RuCd$_{2}$Al (Pm, No. 6) was studied in GGA-PBE (remark: doubtful: it includes the strain energy of another functional's geometry), where its formation enthalpy equals 0.08 eV atom⁻¹. Within PET-OMat-S (machine-learned potential), PdCoPt$_{3}$Ni$_{3}$ (Pmm2, No. 25) is found to have a formation enthalpy of -0.06 eV atom⁻¹. Within PET-OMat-S (machine-learned potential), Ag$_{2}$In (Amm2, No. 38) is found to have a formation enthalpy of -0.03 eV atom⁻¹. A sheet of SnGeRhVSe$_{6}$ was studied in GGA-PBE, where its formation enthalpy equals -0.37 eV atom⁻¹. Within BLYP, Hg$_{2}$SSe (Amm2, No. 38) (remark: doubtful: it includes the strain energy of another functional's geometry) is found to have a formation enthalpy of -0.07 eV atom⁻¹. Sn$_{5}$Mg$_{3}$O$_{8}$ (P4mm, No. 99) was studied in rev-vdW-DF2, where its formation enthalpy equals -1.82 eV atom⁻¹. Within DFT-LDA, Ta2NbMoC2 (P3m1) (remark: doubtful: it includes the strain energy of another functional's geometry) is found to have a formation enthalpy of -0.50 eV atom⁻¹. HfMoN2 (P-6m2) was studied in PET-OMat-S (machine-learned potential), where its formation enthalpy equals -0.96 eV atom⁻¹. CdSn$_{2}$Se$_{2}$Te (C2/c, No. 15) (C2 chemical order, 56% hetero-pairs) was studied in GGA-PBEsol, where its formation enthalpy equals -0.38 eV atom⁻¹. Within GGA-PBEsol, Ca6PBiCl6 (P4/mmm) is found to have a formation enthalpy of -1.92 eV atom⁻¹. Within MACE-MPA-0 (machine-learned potential), GeSiO$_{4}$ (P1, No. 1) (P1 chemical order, 50% hetero-pairs) is found to have a formation enthalpy of -2.38 eV atom⁻¹. Within GGA-PBEsol, TiMoRu$_{3}$Ir$_{3}$ (P4mm, No. 99) is found to have a formation enthalpy of -0.33 eV atom⁻¹.